Simulation summary

Trihydrido(trimethylamine)aluminium adsorbed on methylated amorphous SiO2 as a model for SiOCH, with 2.8 Si–CH3 nm⁻² and 1.4 OH nm⁻² (supercell area 1.45 nm², p_gas = 10 Pa) was studied in transition-state theory on optB88-vdW//r²SCAN+rVV10 (remark: not checked against measurements; one patch of a glass that a learned potential made; the slab may have a lower form), where its log10 of the equilibrium fractional coverage of the molecular (non-dissociated) precursor state at 250 °C, ignoring its reactions equals -4.1.
Hf on In's site next to interstitial O in InGaZnO4 (space group P2/m) (Ga and Zn ordered in rows, charge -1, on the O site with 1 Zn at 1.98 Å and 3 In at 2.15 to 2.17 Å and the In site with 6 O at 2.15 to 2.21 Å, atom: Hf with 7 O at 2.04 to 2.26 Å, part of the defect) was studied in PBEsol ΔSCF on r²SCAN geometries (remark: such values missed their lab check, which had only other elements; the frozen core may make Hf's shifts 10 to 20% too large), where its ΔE_B(Hf 4f) relative to Hf_Ga (q = +1) equals -0.69 eV.